Relaxed structures from a DFT study of interstitial Si near the interface of HfO2/SiO2 on Si(001)

They can include metastable forms and reference structures, such as a clean host or a free molecule. Learned potentials proposed many of the starting structures, and made any amorphous part.

A periodic cell (H4Hf33O130Si123, charge -1, net moment 1 μB), relaxed in r2SCAN:
290
Lattice="10.8885 0 0 0 10.8885 0 1.0762 -0.3654 37.9438" pbc="T T T"
O 2.859 2.743 0.121
O 8.325 8.123 0.171
Si 4.04 3.866 0.279
Si 9.468 9.279 0.253
Si 1.601 1.745 0.417
Si 2.014 7.064 0.373
Si 4.112 9.4 0.412
Si 7.208 6.983 0.49
Si 7.519 1.81 0.568
Si 9.19 3.59 0.601
Si 0.251 8.164 1.534
Si 2.837 0.065 1.608
Si 5.683 2.797 1.646
Si 8.497 0.032 1.708
Si 3.041 5.478 1.713
Si 5.644 8.21 1.737
Si 0.112 2.78 1.849
Si 8.317 5.399 1.789
Si 4.28 1.395 2.97
Si 9.794 6.811 2.991
Si 1.538 9.548 2.993
Si 7.045 9.589 3.042
Si 1.571 4.175 3.066
Si 4.353 6.821 3.124
Si 9.795 1.309 3.19
Si 6.934 4.121 3.154
Si 5.639 0.046 4.375
Si 8.358 2.723 4.429
Si 2.939 2.757 4.369
Si 0.225 5.51 4.432
Si 2.922 8.208 4.376
Si 8.416 8.184 4.361
Si 0.27 -0.034 4.487
Si 5.655 5.487 4.528
Si 1.619 1.392 5.783
Si 6.99 1.383 5.775
Si 4.261 4.101 5.796
Si 9.742 4.11 5.765
Si 1.579 6.866 5.776
Si 7.07 6.857 5.799
Si 9.747 9.516 5.79
Si 4.294 9.563 5.755
Si 2.965 0.04 7.15
Si 8.372 0.016 7.1
Si 0.225 2.751 7.118
Si 5.648 2.752 7.127
Si 2.921 5.493 7.123
Si 5.673 8.214 7.125
Si 8.406 5.47 7.151
Si 0.217 8.179 7.154
Si 4.327 1.403 8.516
Si 9.725 1.384 8.459
Si 1.571 4.139 8.482
Si 7.009 4.108 8.488
Si 4.306 6.833 8.479
Si 9.755 6.829 8.529
Si 1.582 9.551 8.489
Si 7.038 9.568 8.497
Si 11.061 0.003 9.806
Si 8.361 2.732 9.834
Si 2.967 2.811 9.821
Si 5.661 5.475 9.845
Si 2.969 8.206 9.839
Si 5.707 0.05 9.855
Si 11.109 5.467 9.873
Si 8.378 8.197 9.867
Si 1.563 1.407 11.048
Si 9.693 4.108 11.184
Si 1.602 6.848 11.201
Si 7.003 6.835 11.22
Si 4.37 9.561 11.186
Si 7.042 1.387 11.274
Si 4.332 4.136 11.258
Si 9.716 9.563 11.251
Si 2.97 0.112 12.366
Si 11.072 2.681 12.41
Si 5.696 2.766 12.639
Si 2.984 5.546 12.588
Si 8.348 5.472 12.568
Si 5.699 8.219 12.62
Si 11.124 8.203 12.555
Si 8.345 -0.011 12.681
Si 1.54 4.07 13.686
Si 1.679 9.64 13.726
Si 4.278 1.349 13.881
Si 9.803 1.352 13.913
Si 9.748 6.84 13.903
Si 7.028 4.136 14.048
Si 4.273 6.954 14.03
Si 7.018 9.523 14.153
Si 2.641 2.554 15.037
Si 10.951 5.209 15.046
Si 0.58 0.222 15.147
Si 8.756 2.977 15.202
Si 3.297 8.811 15.189
Si 5.083 10.446 15.183
Si 5.873 5.815 15.301
Si 8.275 7.88 15.432
O 1.589 1.429 15.601
O 9.866 4.111 15.672
O 7.096 6.801 15.756
H 0.866 5.832 16.122
O 3.092 3.37 16.376
H 5.318 0.004 16.603
O 8.268 2.184 16.559
O 11.223 10.294 16.557
O 5.127 5.506 16.723
O 2.522 8.71 16.67
O 9 8.102 16.905
Si 1.325 9.421 17.52
O 6.541 3.63 17.759
Si 2.661 3.413 17.932
Si 7.918 2.811 18.014
O 10.145 5.966 17.988
O 1.142 4.008 18.104
Si 5.369 4.698 18.089
Si 9.86 7.546 18.167
O 11.278 8.312 18.237
O 2.786 1.927 18.539
O 9.284 3.568 18.488
Si 6.681 9.827 18.525
O 3.894 4.239 18.613
Si 10.581 4.549 18.654
O 1.989 10.325 18.687
O 7.486 1.75 19.132
O 6.015 5.544 19.306
O 5.649 8.789 19.33
Si 2.155 0.818 19.512
O 9.043 7.781 19.585
O 0.7 1.419 19.927
Si 7.646 0.527 20.203
O 10.758 4.791 20.236
O 9.277 0.341 20.303
Si 6.363 5.172 20.835
O 3.022 0.591 20.854
Si 10.479 1.104 21.031
O 7.813 4.549 21.156
Si 9.156 8.016 21.192
Hf 5.849 8.738 21.241
O 5.256 4.128 21.437
O 6.276 6.633 21.563
O 10.296 8.984 21.638
O 7.218 1.03 21.686
O 3.223 5.742 21.699
Hf 9.73 4.501 21.83
O 10.064 2.453 21.908
O 7.765 8.577 21.909
O 4.099 8.211 22.037
O 9.282 6.608 22.055
O 2.83 3.125 22.178
Si 3.87 4.343 22.207
O 1.5 7.68 22.186
O 11.082 0.305 22.312
Si 2.948 7.143 22.442
O 5.235 10.356 22.547
Hf 3.181 0.998 22.78
Hf 11.541 9.245 23.144
O 11.294 4.834 23.161
Hf 7.548 6.629 23.316
O 2.538 9.956 23.318
Hf 6.553 0.808 23.523
O 4.91 1.978 23.582
O 1.607 1.794 23.761
O 6.463 4.998 23.841
Hf 10.437 1.542 23.936
O 3.833 4.573 23.867
O 8.854 4.872 23.947
O 8.409 1.989 24.013
O 3.291 7.156 24.104
O 5.853 7.589 24.08
Hf 4.423 9.178 24.115
Hf 1.834 3.805 24.183
Hf 10.414 6.032 24.746
O 11.434 7.828 24.688
O 10.605 10.599 24.72
O 8.693 7.448 24.782
O 6.241 10.107 24.85
Hf 7.506 3.591 25.007
Hf 5.024 5.905 25.007
O 3.741 0.323 25.06
O 10.987 3.062 25.258
O 6.573 1.639 25.544
O 1.351 5.466 25.499
Hf 4.535 2.196 25.709
O 2.709 3.006 25.917
O 5.586 3.992 25.948
Hf 2.138 7.304 26.025
O 3.694 8.767 26.03
O 6.678 6.266 26.349
O 3.746 6.006 26.532
O 8.592 9.763 26.524
O 9.751 5.988 26.613
Hf 6.81 -0.243 26.731
O 1.445 0.768 26.839
Hf 8.276 7.579 26.78
Hf 10.513 10.417 26.783
O 7.984 3.743 26.909
O 1.265 9.116 26.877
Hf 3.014 10.469 26.901
O 9.918 1.446 27.04
Hf 0.929 2.71 27.161
O 4.678 0.892 27.357
O 6.467 8.825 27.553
Hf 6.497 4.903 27.902
O 9.958 7.934 28.021
O 1.938 6.903 28.091
O 7.254 1.117 28.187
O 10.375 3.907 28.204
O 2.222 3.79 28.332
Hf 8.863 2.484 28.377
O 4.889 3.671 28.478
Hf 3.371 5.467 28.511
O 8.006 6.162 28.566
Hf 9.937 5.849 28.754
O 5.214 6.389 28.864
O 2.762 9.722 28.866
O 10.603 10.329 28.871
Hf 11.706 8.507 28.977
Hf 5.583 1.864 29.204
O 0.914 1.858 29.349
O 7.286 3.454 29.407
Hf 5.75 8.333 29.386
O 5.394 10.492 29.675
O 3.711 1.504 29.901
O 11.049 6.933 30.117
Hf 2.342 2.966 30.208
O 9.266 1.872 30.274
O 2.889 5.106 30.396
O 7.368 8.217 30.365
Hf 3.586 10.362 30.525
Hf 10.884 0.484 30.583
O 9.524 4.656 30.744
O 4.389 8.471 30.889
O 0.909 9.357 30.884
O 5.837 2.493 31.241
Hf 7.913 3.237 31.396
O 1.928 0.853 31.609
O 1.039 3.678 31.663
Si 7.699 8.402 31.936
Si 10.562 4.497 31.964
O 3.488 3.373 32.08
O 7.059 4.921 32.076
Hf 11.152 7.862 32.139
O 9.159 7.837 32.195
O 9.869 0.087 32.278
O 2.381 7.204 32.259
O 7.451 9.946 32.324
Si 4.819 2.59 32.517
Hf 2.499 5.176 32.471
O 7.797 1.701 32.629
O 11.222 5.809 32.625
O 6.489 7.583 32.749
O 3.189 9.831 32.701
Si 8.398 0.242 32.929
O 4.245 1.106 32.884
O 4.713 5.939 32.949
Si 2.729 0.469 32.998
Hf 4.042 7.947 32.955
O 9.743 3.59 33.07
Si 6.363 5.932 33.094
O 5.433 3.306 33.847
O 11.181 8.72 33.924
O 1.911 0.776 34.319
O 2.427 5.202 34.431
O 7.177 5.836 34.505
O 8.254 0.068 34.553
Si 9.969 3.44 34.732
O 3.402 7.622 34.812
O 11.495 2.882 35.065
O 9.245 7.469 35.232
O 3.475 2.539 35.321
O 8.771 2.514 35.256
O 9.626 4.917 35.28
Si 1.944 1.956 35.446
Si 5.103 2.796 35.379
Si 2.43 6.46 35.447
Si 10.741 8.144 35.36
O 6.186 1.566 35.525
Si 8.473 6.064 35.475
Si 7.8 1.243 35.568
O 11.809 6.985 35.724
O 5.434 3.812 36.61
O 10.8 9.233 36.593
O 1.857 1.273 36.91
O 2.862 5.902 36.91
O 7.855 6.004 36.973
O 8.153 0.787 37.065
H 5.836 9.607 37.144
H 10.747 3.644 37.211
O 4.109 7.898 37.868

A periodic cell (H4Hf33O130Si123, charge -2), relaxed in r2SCAN:
290
Lattice="10.8885 0 0 0 10.8885 0 1.0762 -0.3654 37.9438" pbc="T T T"
O 2.808 2.791 0.108
O 8.269 8.165 0.153
Si 3.995 3.907 0.285
Si 9.421 9.312 0.26
Si 1.565 1.781 0.433
Si 1.968 7.094 0.391
Si 4.052 9.432 0.386
Si 7.167 7.017 0.495
Si 7.479 1.847 0.585
Si 9.141 3.625 0.595
Si 0.201 8.2 1.528
Si 2.795 0.102 1.593
Si 5.636 2.841 1.636
Si 8.458 0.072 1.706
Si 3.003 5.519 1.718
Si 5.588 8.252 1.706
Si 0.065 2.824 1.838
Si 8.275 5.438 1.782
Si 4.227 1.443 2.949
Si 1.515 4.226 3.049
Si 9.739 6.857 2.976
Si 1.483 9.597 2.972
Si 6.983 9.636 3.009
Si 6.878 4.173 3.138
Si 4.304 6.878 3.112
Si 9.746 1.359 3.18
Si 5.584 0.095 4.336
Si 2.88 2.806 4.329
Si 8.35 8.235 4.314
Si 2.864 8.263 4.341
Si 8.3 2.774 4.391
Si 0.169 5.562 4.405
Si 0.22 0.015 4.458
Si 5.603 5.545 4.501
Si 6.927 1.438 5.727
Si 1.559 1.452 5.742
Si 4.196 4.155 5.746
Si 9.677 4.166 5.723
Si 1.518 6.928 5.733
Si 4.23 9.622 5.711
Si 9.672 9.571 5.732
Si 7.012 6.924 5.758
Si 8.307 0.076 7.035
Si 2.9 0.102 7.091
Si 5.579 2.804 7.059
Si 11.051 2.813 7.06
Si 8.344 5.536 7.091
Si 2.858 5.551 7.058
Si 11.023 8.238 7.08
Si 5.607 8.277 7.065
Si 9.651 1.454 8.386
Si 1.506 4.207 8.417
Si 6.932 4.177 8.397
Si 4.233 6.898 8.405
Si 1.484 9.624 8.394
Si 6.969 9.637 8.427
Si 4.253 1.47 8.454
Si 9.69 6.893 8.468
Si 10.992 0.083 9.719
Si 8.287 2.823 9.724
Si 2.897 2.884 9.749
Si 2.854 8.267 9.709
Si 5.631 0.116 9.776
Si 5.582 5.529 9.753
Si 11.05 5.535 9.803
Si 8.307 8.265 9.778
Si 1.482 1.493 10.97
Si 4.228 9.616 11.033
Si 9.619 4.181 11.09
Si 1.543 6.923 11.127
Si 6.925 6.889 11.104
Si 9.647 9.641 11.144
Si 6.959 1.508 11.153
Si 4.252 4.215 11.188
Si 2.898 0.192 12.25
Si 10.988 2.767 12.327
Si 5.51 8.227 12.403
Si 11.058 8.289 12.449
Si 8.266 0.107 12.501
Si 2.911 5.62 12.532
Si 8.294 5.561 12.456
Si 5.623 2.859 12.555
Si 1.426 4.18 13.622
Si 1.619 9.722 13.613
Si 6.796 9.621 13.748
Si 4.191 1.437 13.775
Si 9.711 1.426 13.809
Si 9.67 6.945 13.797
Si 6.995 4.229 13.945
Si 4.223 7 14
Si 2.555 2.643 14.923
Si 0.505 0.309 15.016
Si 10.835 5.317 15.005
Si 8.152 8.249 15.026
Si 5.029 10.527 15.042
Si 8.688 3.054 15.115
Si 3.238 8.893 15.071
Si 5.888 5.869 15.264
O 1.495 1.527 15.497
O 9.769 4.197 15.629
O 7.08 6.982 15.708
H 0.725 5.918 16.111
O 3.073 3.427 16.271
H 5.415 0.081 16.413
O 11.129 10.38 16.425
O 8.203 2.236 16.461
O 2.429 8.758 16.533
O 5.366 5.4 16.749
Si 7.256 8.308 17.195
Si 1.183 9.42 17.341
Si 2.708 3.34 17.837
O 11.091 8.27 17.892
Si 7.992 2.637 18.007
O 6.595 3.459 18.057
O 1.208 3.905 18.141
Si 5.46 4.602 18.14
O 8.445 7.623 18.119
O 10.302 5.83 18.203
O 2.765 1.8 18.313
O 9.353 3.395 18.497
O 3.957 4.118 18.553
Si 9.963 7.357 18.566
O 1.8 10.243 18.599
Si 10.653 4.357 18.746
O 7.724 1.364 18.954
Si 2.099 0.757 19.335
O 6.018 5.529 19.363
O 0.669 1.403 19.833
O 6.906 9.965 20.011
O 9.978 7.653 20.157
Si 7.746 0.438 20.276
O 10.778 4.501 20.347
O 9.348 0.16 20.559
O 3.048 0.576 20.628
Si 6.3 5.164 20.916
Si 10.622 0.996 21.073
Hf 5.987 8.647 21.177
O 7.82 4.754 21.346
O 4.054 8.203 21.325
O 5.216 4.054 21.428
O 7.192 1.143 21.623
O 3.151 5.745 21.627
Si 9.462 7.9 21.637
O 6.038 6.538 21.718
O 7.855 8.087 21.867
O 10.136 2.292 22.001
Hf 9.762 4.358 21.956
O 2.777 3.134 22.092
Si 3.802 4.363 22.146
O 1.55 7.827 22.096
O 0.662 0.267 22.205
Si 3.049 7.273 22.184
O 10.06 9.114 22.437
Hf 2.99 1.037 22.536
O 9.638 6.49 22.486
O 5.634 9.968 22.585
O 11.305 4.667 23.222
Hf 7.558 6.474 23.326
Hf 0.897 9.267 23.316
O 2.861 9.997 23.297
Hf 6.599 0.737 23.479
O 4.777 1.65 23.507
O 1.667 1.81 23.835
O 3.822 4.557 23.815
O 3.463 7.298 23.841
O 6.45 4.859 23.884
Hf 10.507 1.542 24.038
O 8.865 4.716 24.049
O 8.451 1.874 24.056
O 5.956 7.501 24.191
Hf 1.895 3.8 24.273
Hf 4.555 9.188 24.302
Hf 10.416 6.023 24.701
O 11.539 7.81 24.749
O 8.681 7.342 24.814
O 10.811 10.629 24.798
O 6.38 10.071 24.896
Hf 5.049 5.839 25.016
Hf 7.493 3.492 25.078
O 3.893 0.104 25.34
O 11.014 2.984 25.355
O 6.535 1.6 25.485
O 1.369 5.44 25.475
Hf 4.508 2.066 25.713
O 2.732 2.97 25.978
O 5.561 3.9 25.998
Hf 2.147 7.232 26.132
O 3.716 8.601 26.126
O 6.694 6.181 26.383
O 3.732 5.919 26.525
O 8.679 9.705 26.535
O 9.823 5.965 26.615
Hf 8.314 7.513 26.799
Hf 6.893 10.592 26.765
Hf 10.576 10.361 26.859
O 1.548 0.698 26.977
O 7.996 3.678 26.964
O 1.324 9.059 26.984
O 9.972 1.38 27.115
Hf 3.086 10.35 27.074
Hf 0.98 2.627 27.248
O 4.68 1.011 27.478
O 6.579 8.765 27.594
Hf 6.529 4.868 27.945
O 1.927 6.812 28.144
O 9.996 7.889 28.067
O 7.29 1.098 28.198
O 10.411 3.858 28.236
Hf 8.901 2.44 28.433
O 2.258 3.726 28.393
O 4.906 3.722 28.596
Hf 3.425 5.398 28.562
O 8.052 6.105 28.584
Hf 9.987 5.802 28.765
O 5.23 6.395 28.875
O 10.631 10.282 28.93
O 2.786 9.618 29.033
Hf 0.826 8.45 29.067
Hf 5.602 1.861 29.213
O 0.921 1.816 29.416
O 7.309 3.403 29.445
Hf 5.793 8.31 29.413
O 5.44 10.458 29.676
O 3.747 1.471 29.978
O 11.06 6.868 30.174
O 9.273 1.822 30.329
Hf 2.357 2.916 30.268
O 2.897 5.072 30.437
O 7.395 8.157 30.413
Hf 3.676 10.343 30.618
Hf 10.89 0.435 30.656
O 9.533 4.611 30.762
O 4.48 8.46 30.973
O 11.723 9.308 30.966
O 5.84 2.481 31.278
Hf 7.913 3.201 31.439
O 1.932 0.804 31.653
O 1.04 3.636 31.704
Si 10.56 4.454 31.988
Si 7.697 8.354 31.987
O 3.478 3.334 32.132
O 7.059 4.898 32.092
Hf 11.136 7.807 32.203
O 2.386 7.172 32.285
O 9.148 7.775 32.265
O 9.864 0.073 32.35
O 7.456 9.904 32.357
Si 4.821 2.558 32.547
Hf 2.494 5.143 32.511
O 7.772 1.661 32.663
O 11.22 5.755 32.671
O 6.482 7.546 32.8
O 3.199 9.793 32.753
O 4.251 1.063 32.899
Si 8.383 0.21 32.976
Si 2.729 0.431 33.044
O 4.707 5.896 32.983
Hf 4.049 7.904 33.001
O 9.718 3.555 33.085
Si 6.358 5.891 33.123
O 5.43 3.285 33.87
O 11.174 8.712 33.956
O 1.904 0.746 34.354
O 2.411 5.187 34.467
O 7.168 5.789 34.53
O 8.209 0.041 34.595
Si 9.943 3.416 34.752
O 3.389 7.598 34.849
O 11.473 2.861 35.063
O 9.23 7.452 35.242
O 3.451 2.532 35.319
O 8.74 2.494 35.267
O 9.612 4.898 35.289
Si 5.077 2.796 35.405
Si 10.72 8.139 35.389
Si 1.923 1.947 35.463
Si 8.462 6.046 35.495
Si 2.406 6.445 35.483
Si 7.763 1.23 35.6
O 6.15 1.559 35.56
O 11.785 6.977 35.748
O 5.401 3.837 36.61
O 10.772 9.247 36.596
O 1.824 1.277 36.925
O 2.825 5.892 36.945
O 7.832 6.003 36.984
O 8.116 0.788 37.094
H 5.762 9.634 37.107
H 10.694 3.673 37.202
O 4.04 7.934 37.848

A periodic cell (H4Hf33O130Si123, charge -1, net moment 1 μB), relaxed in r2SCAN:
290
Lattice="10.8885 0 0 0 10.8885 0 1.0762 -0.3654 37.9438" pbc="T T T"
O 2.81 2.797 0.108
O 8.271 8.172 0.155
Si 9.416 9.327 0.247
Si 3.992 3.919 0.274
Si 1.561 1.79 0.418
Si 1.964 7.107 0.382
Si 4.057 9.441 0.373
Si 7.163 7.027 0.485
Si 7.476 1.858 0.572
Si 9.145 3.636 0.58
Si 0.201 8.215 1.518
Si 2.797 0.11 1.58
Si 5.637 2.852 1.628
Si 8.456 0.083 1.698
Si 3.001 5.529 1.709
Si 5.59 8.262 1.701
Si 0.066 2.834 1.83
Si 8.278 5.447 1.77
Si 4.232 1.446 2.938
Si 1.52 4.231 3.041
Si 9.745 6.864 2.965
Si 1.491 9.603 2.962
Si 6.987 9.642 3.003
Si 6.888 4.177 3.128
Si 4.31 6.881 3.102
Si 9.751 1.365 3.168
Si 5.589 0.1 4.333
Si 2.888 2.809 4.325
Si 8.357 8.24 4.311
Si 2.872 8.266 4.338
Si 8.309 2.778 4.392
Si 0.176 5.567 4.398
Si 0.226 0.021 4.451
Si 5.612 5.546 4.495
Si 6.938 1.438 5.724
Si 1.569 1.453 5.737
Si 4.208 4.155 5.741
Si 9.69 4.169 5.72
Si 1.527 6.927 5.729
Si 4.241 9.623 5.708
Si 9.684 9.574 5.728
Si 7.022 6.923 5.753
Si 8.319 0.076 7.038
Si 2.911 0.101 7.091
Si 5.593 2.804 7.061
Si 11.064 2.813 7.062
Si 2.87 5.549 7.058
Si 8.355 5.536 7.092
Si 11.036 8.239 7.081
Si 5.619 8.275 7.067
Si 9.667 1.452 8.389
Si 1.523 4.203 8.418
Si 6.95 4.173 8.402
Si 4.248 6.891 8.407
Si 1.501 9.619 8.398
Si 6.985 9.631 8.427
Si 4.27 1.464 8.45
Si 9.706 6.889 8.466
Si 11.009 0.078 9.724
Si 8.307 2.819 9.737
Si 2.919 2.879 9.75
Si 2.869 8.258 9.718
Si 5.648 0.11 9.775
Si 5.6 5.523 9.76
Si 11.066 5.531 9.804
Si 8.323 8.257 9.783
Si 1.508 1.486 10.968
Si 4.252 9.605 11.035
Si 9.645 4.178 11.1
Si 1.556 6.91 11.135
Si 6.946 6.878 11.113
Si 9.664 9.631 11.146
Si 6.975 1.495 11.156
Si 4.274 4.204 11.193
Si 2.92 0.179 12.25
Si 11.027 2.765 12.332
Si 5.536 8.22 12.416
Si 8.282 0.096 12.506
Si 2.929 5.604 12.538
Si 8.315 5.552 12.476
Si 11.071 8.277 12.457
Si 5.644 2.844 12.565
Si 1.642 9.706 13.608
Si 1.464 4.163 13.65
Si 4.21 1.416 13.779
Si 9.744 1.415 13.79
Si 9.686 6.943 13.82
Si 6.82 9.613 13.768
Si 7.023 4.202 13.959
Si 4.243 6.982 13.999
Si 0.521 0.289 15.007
Si 2.585 2.608 14.953
Si 10.868 5.313 15.016
Si 8.739 3.031 15.117
Si 8.157 8.236 15.064
Si 3.252 8.871 15.075
Si 5.044 10.509 15.055
Si 5.899 5.838 15.263
O 1.511 1.498 15.508
O 9.801 4.189 15.629
O 7.079 6.96 15.723
H 0.763 5.915 16.117
O 3.136 3.334 16.314
H 5.428 0.058 16.428
O 11.12 10.346 16.399
O 8.319 2.178 16.46
O 2.429 8.734 16.525
O 5.369 5.358 16.738
Si 7.264 8.216 17.241
Si 1.169 9.389 17.323
Si 2.782 3.251 17.885
O 11.072 8.234 17.852
Si 8.071 2.6 17.995
O 6.665 3.408 17.966
Si 5.521 4.533 18.11
O 8.461 7.493 18.126
O 1.28 3.827 18.161
O 10.393 5.773 18.195
O 2.846 1.719 18.387
O 9.419 3.36 18.522
O 4.037 4.045 18.573
Si 9.995 7.285 18.553
O 1.769 10.201 18.588
Si 10.735 4.306 18.76
O 7.774 1.347 18.954
O 6.13 5.447 19.314
Si 2.134 0.671 19.378
O 0.728 1.378 19.875
O 6.99 9.959 20.016
O 10.02 7.589 20.144
Si 7.791 0.456 20.296
O 10.878 4.491 20.357
O 9.385 0.193 20.61
O 3.031 0.348 20.676
Si 6.415 5.115 20.869
Si 10.661 1.028 21.112
Hf 6.11 8.603 21.146
O 5.358 4.036 21.442
O 7.935 4.765 21.361
O 7.199 1.171 21.619
O 3.029 2.928 21.648
O 3.242 5.654 21.648
O 6.152 6.523 21.605
Si 9.53 7.892 21.621
O 7.926 8.099 21.866
O 4.211 8.16 21.884
O 10.17 2.334 22.017
Hf 9.887 4.392 21.983
Si 3.869 4.201 22.062
O 1.609 7.755 22.154
O 0.69 0.325 22.283
Si 3.049 7.106 22.339
O 10.154 9.129 22.356
Hf 2.965 1.074 22.526
O 9.686 6.511 22.51
O 5.867 9.911 22.578
O 11.382 4.762 23.301
Hf 7.588 6.403 23.273
Hf 0.941 9.283 23.323
O 2.885 9.969 23.287
Hf 6.621 0.735 23.475
O 4.814 1.591 23.475
O 1.667 2.103 23.691
O 3.798 4.311 23.76
O 6.471 4.808 23.857
O 8.899 4.716 24.046
O 3.367 7.036 24.012
Hf 4.583 8.993 24.033
Hf 10.57 1.587 24.057
O 8.501 1.853 24.075
O 5.93 7.404 24.1
Hf 1.876 3.939 24.539
Hf 10.378 6.092 24.741
O 11.54 7.836 24.743
O 10.871 -0.223 24.81
O 8.621 7.356 24.786
Hf 5.042 5.75 25.007
O 6.032 10.141 24.972
Hf 7.522 3.476 25.076
O 3.351 0.478 25.277
O 11.02 2.995 25.434
O 6.539 1.618 25.458
Hf 4.469 2.052 25.642
O 1.257 5.519 25.677
O 3.692 8.762 25.949
O 5.563 3.915 25.99
O 2.73 3.015 26.13
Hf 2.189 7.313 26.112
O 6.627 6.215 26.368
O 3.727 5.925 26.516
O 8.579 9.749 26.453
O 9.695 5.989 26.62
Hf 8.237 7.545 26.782
Hf 6.791 10.627 26.783
O 1.282 9.088 26.948
Hf 10.495 10.373 26.87
O 7.96 3.702 26.969
Hf 3.003 10.441 26.964
O 1.407 0.716 27.105
O 9.871 1.389 27.123
O 4.745 0.849 27.36
Hf 0.919 2.641 27.351
O 6.487 8.809 27.594
Hf 6.468 4.872 27.926
O 9.954 7.944 28.012
O 7.236 1.108 28.213
O 2.005 6.921 28.158
O 10.329 3.893 28.259
Hf 8.839 2.458 28.446
O 4.854 3.686 28.545
O 2.16 3.803 28.465
Hf 3.38 5.434 28.576
O 7.971 6.158 28.578
Hf 9.899 5.839 28.762
O 5.199 6.39 28.879
O 10.565 10.303 28.94
Hf 11.698 8.488 29.038
O 2.74 9.665 28.974
Hf 5.555 1.86 29.219
O 7.25 3.431 29.446
Hf 5.741 8.318 29.427
O 0.853 1.869 29.459
O 5.391 10.476 29.699
O 3.681 1.482 29.903
O 11.02 6.904 30.13
O 9.216 1.843 30.34
Hf 2.325 2.944 30.302
O 7.355 8.191 30.405
O 2.925 5.093 30.467
Hf 3.597 10.351 30.579
Hf 10.845 0.454 30.66
O 9.482 4.647 30.768
O 4.403 8.461 30.946
O 11.729 9.338 30.946
O 5.791 2.482 31.264
Hf 7.871 3.223 31.44
O 1.909 0.84 31.646
O 1.006 3.685 31.713
Si 10.516 4.494 31.99
Si 7.663 8.382 31.98
O 7.008 4.914 32.089
O 3.441 3.34 32.153
O 9.119 7.813 32.244
Hf 11.109 7.841 32.186
O 9.824 0.088 32.349
O 2.346 7.194 32.289
O 7.414 9.929 32.355
Hf 2.463 5.17 32.52
Si 4.792 2.568 32.552
O 7.731 1.685 32.67
O 11.176 5.799 32.664
O 3.157 9.812 32.737
O 6.447 7.568 32.785
O 4.23 1.074 32.907
Si 8.342 0.232 32.974
Si 2.707 0.451 33.036
O 4.67 5.921 32.995
Hf 4.011 7.931 32.995
O 9.685 3.581 33.083
Si 6.321 5.915 33.121
O 5.414 3.299 33.865
O 11.15 8.73 33.944
O 1.881 0.768 34.347
O 2.374 5.205 34.474
O 7.145 5.817 34.521
O 8.181 0.057 34.593
Si 9.919 3.436 34.747
O 3.357 7.623 34.846
O 11.449 2.879 35.057
O 9.206 7.475 35.234
O 8.719 2.512 35.269
O 3.431 2.555 35.317
O 9.59 4.918 35.287
Si 5.058 2.813 35.399
Si 10.696 8.16 35.378
Si 1.902 1.968 35.453
Si 8.44 6.067 35.484
Si 2.378 6.469 35.482
Si 7.742 1.247 35.596
O 6.129 1.576 35.565
O 11.76 7.002 35.754
O 5.387 3.857 36.603
O 10.75 9.272 36.585
O 1.811 1.297 36.918
O 2.807 5.91 36.94
O 7.816 6.022 36.977
O 8.104 0.799 37.088
H 5.769 9.639 37.094
H 10.703 3.686 37.19
O 4.046 7.94 37.844
